We ran r²SCAN on an O atom (bonded to 2 Ga and 1 Zn; 2.18 Å from the defect) at interstitial H (charge +1; as a hydroxyl; nearest metals Ga at 2.5 Å, In at 2.6 Å, In at 2.8 Å, Zn at 2.8 Å and Ga at 2.8 Å) in amorphous InGaZnO4 (remark: such values missed their lab check; a learned potential made the glass) and found that its quadrupole coupling C_Q of ¹⁷O is -3.11 MHz and its field-gradient asymmetry η is 0.54.